Computed values

zinc-blende GaAs (space group F-43m), Fe on Ga's site, net spin 5 μB at charge 0 and 4 μB at charge -1 / r2SCAN (remark: such barriers missed their lab check, and real ones can be far lower) / classical capture barrier from the configuration-coordinate curves (electron capture at charge 0) 0.59 eV / Marcus capture barrier (electron capture at charge 0) 0.63 eV / classical capture barrier from the configuration-coordinate curves (hole capture at charge -1) 0.75 eV / Marcus capture barrier (hole capture at charge -1) 0.66 eV
aqueous conversion of [Ge(C6H5O3)(OH)3(H2O)] (octahedral, singlet, ligand bound by 1 carbonyl O and 1 phenolic O) to [Ge(C6H5O3)(OH)3] (trigonal bipyramidal, singlet, ligand bound by 1 carbonyl O and 1 phenolic O), balanced by liquid water; ligand, in any protonation state: maltolate / ωB97M-V/SMD//B3LYP-D4 with 12 explicit outer waters and a learned potential's vibrations (remark: not checked against measurements; unsure by about 10 kJ/mol) / standard Gibbs energy change at 25 °C 24.0 kJ/mol
hexagonal molybdenum monocarbide (space group P-6m2, no. 187), vacancy-mediated migration of Be, substituting for Mo, as a complex with a vacant Mo site / RPBE on r2SCAN geometries (remark: the same calculation in r2SCAN missed its lab check) / activation energy of diffusion at a fixed vacancy concentration 1.99 eV
(111)-oriented silicon with hydrogen surface termination outside the reaction site, band of the antisymmetric Si-H stretch of SiH3 bonded to Si (4 modes per cell) at the reacting site after the step Si2H6(g) → SiH3* + SiH3* (at two neighbouring top atoms (bare Si and bare Si)), cell area 1.2 nm² / PBEsol (remark: not checked against measurements; the product may have lower forms; rough, from few k-points) / infrared intensity (per cell, summed over both in-plane directions) 430 km/mol
m-zirconium dioxide, F_O–Mg_Zr center, ground-state structure at each charge state q / HSE06 (remark: not checked against measurements) / relaxation volume (charge -1, Fermi level at the valence band top) -0.2 Å³ / relaxation volume (charge -1, Fermi level at the conduction band bottom) 0.4 Å³ / slope of the formation energy with tensile biaxial strain in the (001) plane (charge -1, Fermi level at the valence band top) -6 meV/% / slope of the formation energy with tensile strain under uniaxial stress along [100] (charge -1, Fermi level at the valence band top) -41 meV/%
reaction Ru(Me-amd)2(CO)2* + O* → Ru(Me-amd)(CO)2* + CH3NC(CH3)(O)NCH3* on Ru(0001), Me-amd: N,N'-dimethylacetamidinate / r2SCAN+rVV10//rev-vdW-DF2 (remark: the same calculation in rev-vdW-DF2 missed its lab check; the saddle is only one stage's, and another may be higher; the barrier may be far too high, as the path may not begin at the reactant's lowest pose; DFT didn't follow the whole path) / activation barrier from the separately adsorbed reactants 2.54 eV
wurtzite gallium(III) nitride, As_N–Mg_Ga center, ground-state structure at each charge state q / HSE06 (remark: not checked against measurements) / relaxation volume (charge 0) 18.5 Å³ / slope of the formation energy with tensile biaxial strain in the (001) plane (charge 0) -476 meV/% / slope of the formation energy with tensile strain under uniaxial stress along [100] (charge 0) -162 meV/%
gaseous TeO(OH)2, name: dihydroxooxotellurium / binary-encounter-Bethe (BEB) theory on G0W0 levels//ωB97X-D3(BJ) (remark: not checked against measurements) / electron-impact ionization rate coefficient (Maxwellian electrons, kT = 2 eV) 1.6e-16 m³/s / electron-impact ionization rate coefficient (Maxwellian electrons, kT = 3 eV) 1.5e-15 m³/s / electron-impact ionization rate coefficient (Maxwellian electrons, kT = 5 eV) 1.1e-14 m³/s / electron-impact ionization rate coefficient (Maxwellian electrons, kT = 10 eV) 6.1e-14 m³/s
pristine (0001) facet of α-phase Al2O3, N atom (bonded to 2 H and C, and to Al of the surface) of intact adsorbed MeNH2, coverage 0.73 × 10¹⁴ cm⁻² / HSE06 ΔSCF on r2SCAN+rVV10 geometries (remark: not checked against measurements) / core-level N 1s binding-energy shift (relative to N bonded to 2 H and C in gaseous MeNH2) 1.69 eV
(-111)-oriented β-ZrF4 surface, ligand transfer F* + SiBr4 → Br* + SiFBr3, which hands Br to a top Zr atom (originally bonded to 6 F), 1.80 nm² surface cell / rev-vdW-DF2//r2SCAN+rVV10 (remark: not checked against measurements) / adsorption energy before reaction (negative if bound) -0.40 eV / reaction energy (from the separated reactants to the separated products) -0.18 eV / reaction energy (from the separated reactants to the adsorbed products, before desorption) -0.59 eV / desorption energy of the gaseous product 0.41 eV
orthorhombic ordered Mg0.5Zn0.5O (space group Pmc2_1, no. 26), Pd_Zn, atomically ordered alloy / r2SCAN / distance from the Pd atom to its nearest neighbour, O (charge +2) 2.03 Å / displacement of the Pd atom from the lattice site (charge +2) 0.28 Å / distance from the Pd atom to its nearest neighbour, O (charge 0) 2.15 Å / displacement of the Pd atom from the lattice site (charge 0) 0.20 Å / distance from the Pd atom to its nearest neighbour, O (charge -1) 2.10 Å / displacement of the Pd atom from the lattice site (charge -1) 0.60 Å
single Nb adatom at a close-packed step on the Ni(100) surface / transition-state theory on r2SCAN+rVV10 with RPBE's prefactor (remark: this method missed its lab check on barriers; the adatom is metastable, as it's lower once it enters or rearranges the surface) / rate per path of descending the step by a hop (25 °C) 2.6e-16 s⁻¹ / rate per path of descending the step by a hop (100 °C) 1.2e-10 s⁻¹ / rate per path of descending the step by a hop (250 °C) 0.00033 s⁻¹ / rate per path of descending the step by a hop (400 °C) 1.2 s⁻¹
Ge–Ge bond scission by OH⁻ in water for the germanium model cluster Ge(GeH3)(OH)2–GeH3, with 1 more explicit water and 1 M etchant, adduct-forming associative path / B3LYP-D4/C-PCM (remark: this method missed its lab check; with so few waters the barrier may be far off; ωB97M-V's barriers for Ge and SiGe are far above those from measured etch rates) / Gibbs energy rise at 25 °C (between the two points that set ωB97M-V's barrier) 70.6 kJ/mol
HF2⁻ attack on a Sn(OH)3-OSn(OH)3 cluster representing SnO2 with Sn–O bond rupture in aqueous medium, 3 additional explicit waters, etchant concentration 1 mol/L, via initial coordination of the entering group to the metal / ωB97M-V/C-PCM//B3LYP-D4 (remark: this method missed its lab check; includes the metal's uptake of water; the metal may hold too few waters; forms with a further bridge, which can be much lower, were left out) / Gibbs energy of the reactant complex relative to the separated reactants (25 °C) -103.8 kJ/mol / Gibbs energy of the first transition state relative to the separated reactants (Sn-F forms and H transfer, 25 °C) -90.2 kJ/mol / Gibbs energy of the first intermediate relative to the separated reactants (with the bond whole and a new group other than water on the metal, 25 °C) -131.0 kJ/mol / Gibbs energy of the second transition state relative to the separated reactants (Sn-F forms, 25 °C) -101.4 kJ/mol / Gibbs energy of the second intermediate relative to the separated reactants (with the bond whole and a new group other than water on the metal, 25 °C) -171.6 kJ/mol / Gibbs energy of the third transition state relative to the separated reactants (Sn-O breaks, 25 °C) -120.6 kJ/mol
SiCl3 adsorbed on a silicon-terminated Mo3Si(110) slab precovered with 11.8 oxygen atoms per nm², surface cell area 1.35 nm² / rev-vdW-DF2 (remark: the surface itself rearranges; the layer has a lower arrangement that the search missed) / net Bader charge on the adsorbate 0.03 e / work function change on adsorption 0.11 eV / highest harmonic wavenumber of the adsorbate 561 cm-1
hydroxylated α-cristobalite SiO2(101) with 4.9 single silanols per nm², reaction O-H* + Co(MeCp)2 → O-Co(MeCp)* + MeCpH (first ligand exchange), 1.63 nm² surface cell / rev-vdW-DF2//r2SCAN+rVV10 (remark: not checked against measurements) / adsorption energy before reaction (negative if bound) -0.72 eV / reaction energy (from the separated reactants to the adsorbed products, before desorption) 0.28 eV
tetragonal ordered AlSb0.5As0.5 (space group P-4m2, no. 115), Ta_Al, atomically ordered alloy / DD-RSH-CAM / distance from the Ta atom to its nearest neighbour, As (charge +2) 2.50 Å / displacement of the Ta atom from the lattice site (charge +2) 0.11 Å / distance from the Ta atom to its nearest neighbour, As (charge +1) 2.52 Å / displacement of the Ta atom from the lattice site (charge +1) 0.18 Å / distance from the Ta atom to its nearest neighbour, As (charge 0) 2.55 Å / displacement of the Ta atom from the lattice site (charge 0) 0.12 Å
rock salt Al0.75Sc0.25N with As on 4.17% of the anion sites, fully relaxed, single Al36Sc12N46As2 SQS / r2SCAN+rVV10 (remark: this method missed its lab check) / energy relative to the wurtzite phase 269.1 meV per formula unit
SiCl2CH3(ads) → CH3(ads) + SiCl2(ads) on W(110) / RPBE//rev-vdW-DF2 (remark: not checked against measurements) / reaction energy (each species adsorbed separately) 0.19 eV
monoclinic (P21/c) HfO2 with Ag on 6.25% of the cation sites and compensating vacancies on 4.69% of the O sites, stress-free, one quasi-random Hf30Ag2O61 cell / r2SCAN+rVV10 (remark: not checked against measurements) / shortest edge of the pseudocubic cell 5.100 Å / middle edge of the pseudocubic cell 5.174 Å / longest edge of the pseudocubic cell 5.286 Å
clean Rh(111), N atom (in C2H5N; bonded to 2 C, and to 2 Rh of the surface) of the adsorbed product of the step NMe2* → MeN=CH2* + H* (earlier: NMe2 is adsorbed alone), coverage 1.01 × 10¹⁴ cm⁻² / RPBE ΔSCF on r2SCAN+rVV10 geometries (remark: not checked against measurements; the product may have lower forms) / core-level N 1s binding-energy shift (relative to N bonded to H and 2 C in gaseous HNMe2, after adding the adsorbate-free surface's work function) -1.54 eV
a-In–Ga–Zn–O with cation ratio In:Ga:Zn = 4:1:1, O atom (bonded to 4 In; to 3 In without the defect; 3.51 Å from the defect) at an O vacancy (charge 0; the missing O was bonded to 3 In; nearest metals In at 1.5 Å, In at 2.3 Å, In at 2.8 Å, In at 3.8 Å and In at 3.9 Å) / r2SCAN (remark: such values missed their lab check; a learned potential made the glass; includes a lasting rearrangement of the glass) / quadrupole coupling C_Q of ¹⁷O 3.04 MHz / field-gradient asymmetry η 0.47
wurtzite aluminum nitride (space group P6_3mc, no. 186), Hf_Al–Mg_Al center, charge +1, spin 1/2, about Cs symmetry, nucleus: Al with 4 N at 1.87 to 1.91 Å, 1.91 Å from the atom with the most spin, mean of 2 alike / HSE06 (remark: the isotropic part lacks core polarization) / principal ²⁷Al hyperfine value (smallest in size) -24.1 MHz / principal ²⁷Al hyperfine value (middle in size) -26.8 MHz / principal ²⁷Al hyperfine value (largest in size) -27.7 MHz
Cr at the Σ5 (210)[001] symmetric tilt grain boundary in bcc Mo, one solute atom per 0.89 nm² / r2SCAN (remark: not checked against measurements; the fracture surfaces are metastable) / free-surface segregation energy from a substitutional site in bulk Mo (negative if bound) (solute left where the cleavage finds it) -0.91 eV
clean Ag(111), ordered monolayer of the carboxylic acid C12H25NO2 (R-COOH → RCOO* + ½ H2, R = 11-aminoundecyl), surface density 5.56 molecules per nm², 2 in each cell / rev-vdW-DF2 (remark: this kind of calculation missed its lab check; such changes were mostly too negative) / change in work function on coating -0.74 eV
amorphous In-Ga-Zn oxide (In:Ga:Zn = 3:1:1), Zn atom (with a share of the trapped electrons; neighbours O at 2.00, 2.02 and 2.07 Å; nearest metal In at 2.60 Å; 4.19 Å from the defect) at interstitial H (charge -1; as a hydroxyl; nearest metals Zn at 2.4 Å, In at 2.6 Å, Ga at 2.6 Å, In at 2.7 Å and In at 2.9 Å) / LAK on r2SCAN geometries (remark: such values missed their lab check; a learned potential made the glass; metals trap two of the electrons, and in HSE06 such forms are almost never as stable as charge +1; includes a lasting rearrangement of the glass; the sign means little, as η is near 1) / quadrupole coupling C_Q of ⁶⁷Zn -17.6 MHz / field-gradient asymmetry η 0.92
gas-phase reaction VOCl3 + SiH3N(CH3)2 → VO(N(CH3)2)Cl2 + SiH3Cl / ωB97X-D3(BJ) / reaction entropy at 298 K and 1 bar -9.4 J/(mol K) / zero-point contribution to the reaction enthalpy 0.2 kJ/mol
TiI4* dissociation to TiI3* + I* over Al-precovered, Al-terminated Al3Ti(110) (17.1 adatoms/nm²), surface cell area 1.4 nm² / RPBE//rev-vdW-DF2 (remark: the saddle has no imaginary mode on a rigid slab) / energy of the transition state relative to the gas-phase reactant -0.19 eV / energy of the transition state less that on the clean surface, both relative to the gas 0.81 eV
Ge dangling bond (backed by two Si and one Ge) with added OH near the interface of SiO2 on relaxed Si0.5Ge0.5(001), 0.5 Å from interface 2 on the Si0.5Ge0.5 side / HSE06 (remark: one site in one model; one charge is only metastable; a lower structure may be missing; the passivant doesn't stay bonded at the defect; the defect moves or rebonds away from this site; its rebonding leaves an atom further out short of a bond; this method missed its lab check) / transition level above valence band of Si0.5Ge0.5 (0/-2) 1.20 eV
amorphous Ga-Zn oxide (Ga:Zn = 5:1), Ga atom (bonded to 4 O; 3.98 Å from the defect) at interstitial H (charge -1; as a hydroxyl; nearest metals Ga at 2.3 Å, Ga at 2.5 Å, Ga at 2.6 Å, Zn at 2.7 Å and Ga at 2.9 Å) / r2SCAN (remark: such values missed their lab check; a learned potential made the glass; metals trap two of the electrons; the sign means little, as η is near 1) / quadrupole coupling C_Q of ⁷¹Ga 14.0 MHz / field-gradient asymmetry η 0.99
the aqueous cleavage of the Si-Si bond of Si(SiH3)F2-SiH3 (a cluster model of silicon) by water, 4 further explicit waters, in pure water, associative path / ωB97M-V/C-PCM//B3LYP-D4 (remark: this method missed its lab check; the change with temperature is unreliable) / log10 of the Eyring rate per bond in s⁻¹ (80 °C, in pure water) -1.6 / log10 of the Eyring rate per bond in s⁻¹ (160 °C, in pure water) -0.7
unfunctionalized (10-10) face of ZnO in the wurtzite structure, surface Zn atom (bonded to 3 O, and to F of the adsorbate; 1.0 Å below the adsorbate-free surface's top heavy atom; Zn-O 1.86 to 1.96 Å, Zn-adsorbate F 2.01 Å; one of 3 alike) beside the adsorbed product of the step WF5* → WF4* + F* (earlier: WF6 dissociates at its bond to F), coverage 0.75 × 10¹⁴ cm⁻² / r2SCAN ΔSCF on r2SCAN+rVV10 geometries (remark: its lab check passed, but had no case like this; the product may have lower forms) / core-level Zn 2p3/2 binding-energy shift (relative to the substrate's own line) 0.17 eV / initial-state part of the Zn 2p3/2 shift (relative to the substrate's own line) -0.04 eV / final-state (screening) part of the Zn 2p3/2 shift (relative to the substrate's own line) 0.21 eV